neutral complex [Hf(C7H3NO4)(OH)2(H2O)2] in water, pentagonal bipyramidal, singlet, ligand bound by 2 carboxyl O and 1 ring N; ligand, in any protonation state: dipicolinate; ωB97M-V/SMD//B3LYP-D4 with 12 explicit outer waters; total intrinsic atomic orbital charge on the outer waters 0.06 e
aqueous-phase [Hf(C2H5O2)(OH)(H2O)6]2+, dodecahedral, singlet, ligand bound by 1 alcohol O, protonated at alcohol O; ligand, in any protonation state: ethylene glycol; ωB97M-V/SMD//B3LYP-D4 with 12 explicit outer waters; total intrinsic atomic orbital charge on the outer waters 0.54 e
[Ge(C7H4O3)(OH)4]²⁻ dianion in the aqueous phase, octahedral, singlet, ligand bound by 1 carboxyl O and 1 phenolic O; ligand, in any protonation state: salicylate; ωB97M-V/SMD//B3LYP-D4 with 12 explicit outer waters; total intrinsic atomic orbital charge on the outer waters -0.66 e
aqueous-phase [Rh(C2H4NO2)(H2O)4]2+, octahedral, singlet, ligand bound by 1 amine N and 1 carboxyl O; ligand, in any protonation state: glycinate; ωB97M-V/SMD//B3LYP-D4 with 12 explicit outer waters (remark: a structure keeps a stray imaginary mode); total intrinsic atomic orbital charge on the outer waters 0.61 e
aqueous-phase [Ce(C2H3O3)(H2O)7]2+, dodecahedral, doublet, ligand bound by 1 carboxyl O, protonated at alcohol O; ligand, in any protonation state: glycolate; ωB97M-V/SMD//B3LYP-D4 with 12 explicit outer waters; total intrinsic atomic orbital charge on the outer waters 0.55 e
[Sc(C2H4NO2)2(H2O)3]+ in water, capped octahedral, singlet, ligand bound by 2 amine N and 2 carboxyl O; ligand, in any protonation state: glycinate; ωB97M-V/SMD//B3LYP-D4 with 12 explicit outer waters; total intrinsic atomic orbital charge on the outer waters 0.29 e
aqueous-phase [Ti(C7H5O3)(OH)(H2O)3]2+, octahedral, singlet, ligand bound by 1 carboxyl O and 1 phenolic O, protonated at carboxyl O; ligand, in any protonation state: salicylate; ωB97M-V/SMD//B3LYP-D4 with 12 explicit outer waters; total intrinsic atomic orbital charge on the outer waters 0.79 e
[Ce(C2H6O7P2)(H2O)6]+ in water, capped square antiprismatic, doublet, ligand bound by 1 alcohol OH and 2 phosphoryl O, protonated at coordinated alcohol O and phosphoryl O ×2; ligand, in any protonation state: 1-hydroxyethane-1,1-diphosphonate; ωB97M-V/SMD//B3LYP-D4 with 12 explicit outer waters; total intrinsic atomic orbital charge on the outer waters 0.27 e
[WO2(C2H3O2)2(OH)(H2O)]⁻ anion in water, octahedral, singlet, ligand bound by 2 carboxyl O; ligand, in any protonation state: acetate; ωB97M-V/SMD//B3LYP-D4 with 12 explicit outer waters; total intrinsic atomic orbital charge on the outer waters -0.20 e
[MgBr(H2O)5]+ in water, S = 0 state in an octahedral environment; ωB97M-V/SMD//B3LYP-D4 with 12 explicit outer waters; total intrinsic atomic orbital charge on the outer waters 0.35 e